Task: estimate the PBEsol result for AuZnP<sub>3</sub> (C2/m).
Answer: average volume per atom 17.9 Å³ per atom

Q: What does PET-OMat-S (machine-learned potential) give for ZrHf<sub>4</sub>N<sub>5</sub> (I4/mmm)?
A: The average volume per atom is 11.7 Å³ per atom.